Calculated properties

Crystal	Functional	Remark	Em of the substitutional W–Rh vacancy pair along [1-10] [eV]	Em of the substitutional W–Rh vacancy pair along [33-2] [eV]
diffusion of W along the Σ11 (113)[1-10] symmetric tilt GB in fcc Rh	RPBE	the same calculation in r2SCAN missed its lab check	1.09	2.01